{"formula": "InBN2", "sg": "P-4m2", "case": "-1.5% biaxial strain in the (110) plane", "xc": "PET-MAD-S 1.6 (machine-learned potential)", "lattice thermal conductivity at room temperature, averaged over x, y and z [W m-1 K-1]": 32.14, "in-plane (⊥ c) lattice thermal conductivity at room temperature [W m-1 K-1]": 33.55, "κ_L along the c axis at room temperature [W m-1 K-1]": 29.34, "lattice thermal conductivity (κ_xx + κ_yy + κ_zz)/3 at room temperature with one isotope per element [W m-1 K-1]": 32.36}